Q: What does r²SCAN ΔSCF on r²SCAN+rVV10 geometries give for a surface In atom (bonded to 3 As, and to Cl of the adsorbate; 0.3 Å below the adsorbate-free surface's top heavy atom) beside reacted HCl (split into Cl (on In) and H (on As)) on bare In0.5Ga0.5As(110) (coverage 0.69 per nm²) (remark: its lab check passed, but had no case like this; the alloy is an ordered stand-in; its calibration, in a metal, may not carry over; other products may be lower)?
A: The binding energy Eb of the indium 3d5/2 level with respect to the vacuum level of the surface without adsorbates (calibrated to one measured line) is 448.81 eV.

Q: What does PBEsol ΔSCF on r²SCAN+rVV10 geometries give for an In atom (in Cl2In; bonded to 2 Cl, and to Ta of the surface) of reacted InCl3 (split into Cl2In (on Ta) and Cl (on Ta)) on clean cubic TaN(100) in a distorted geometry (coverage 0.65 per nm²) (remark: its lab check passed, but had no case like this; the thin slab distorts; the surface is metastable, as it has a lower form; the slab is probably too thin, so it may be 0.4 eV off; its calibration, in a metal, may not carry over; other products may be lower)?
A: The In 3d5/2 core-level binding energy (CLBE, Fermi-level reference, aligned to one measured peak) is 444.29 eV.

Task: estimate the PBEsol ΔSCF on r²SCAN+rVV10 geometries result for a surface In atom (bonded to 4 O, and to Cl of the adsorbate; 0.9 Å below the adsorbate-free surface's top heavy atom) beside reacted TaCl5 (split into Cl4Ta (on In and O) and Cl (on In)) on bare (111) surface of cubic bixbyite In2O3 (coverage 0.56 per nm²) (remark: its lab check passed, but had no case like this; its calibration, in a metal, may not carry over; other products may be lower).
Answer: binding energy Eb of the indium 3d5/2 level with respect to the vacuum level of the surface without adsorbates (calibrated to one measured line) 449.73 eV

Task: estimate the HSE06 ΔSCF on r²SCAN+rVV10 geometries result for an In atom (bonded to 3 C, and to O of the surface) of intact adsorbed InMe3 on β-Si3N4 (0001) with surface densities of 6.0 nm⁻² for OH and 6.0 nm⁻² for NH (coverage 0.67 per nm²) (remark: its lab check passed, but had no case like this; the surface is metastable, as it has a lower form; its calibration, in a metal, may not carry over).
Answer: binding energy Eb of the indium 3d5/2 level with respect to the vacuum level of the surface without adsorbates (calibrated to one measured line) 449.51 eV

Task: estimate the HSE06 ΔSCF on r²SCAN+rVV10 geometries result for a surface In atom (bonded to 3 P, and to O of the adsorbate; 0.3 Å below the adsorbate-free surface's top heavy atom) beside reacted RuO4 (split into O3Ru (on In and P) and O (on In and P)) on bare InP(110) surface (coverage 0.68 per nm²) (remark: its lab check passed, but had no case like this; its calibration, in a metal, may not carry over; other products may be lower).
Answer: binding energy Eb of the indium 3d5/2 level with respect to the vacuum level of the surface without adsorbates (calibrated to one measured line) 449.04 eV

Task: estimate the RPBE ΔSCF on r²SCAN+rVV10 geometries result for an In atom (bonded to 4 W of the surface) of reacted InCl3 (split into In (on W) and 3 × Cl (on W)) on bare W(110) (coverage 0.88 per nm²) (remark: its lab check passed, but had no case like this; its calibration, in a metal, may not carry over; other products may be lower).
Answer: In 3d5/2 core-level binding energy (CLBE, Fermi-level reference, aligned to one measured peak) 443.23 eV